RhCu7Al6 in R-3m by r2SCAN meta-GGA → calculated bandgap energy 0.00 eV
Mn4Fe3CuAs4 in P-42m, tetragonal by r2SCAN meta-GGA → formation energy per atom -0.26 eV/atom
TlInCl2 in P213, cubic by r2SCAN meta-GGA → crystal density 5.64 g cm⁻³, energy above the convex hull of competing phases 45 meV atom⁻¹, cohesive energy (E_coh) 2.82 eV/atom
Cu2Pa4O11 in C2/c, monoclinic by HSE06 hybrid DFT → net magnetic moment μ 0.00 μB/atom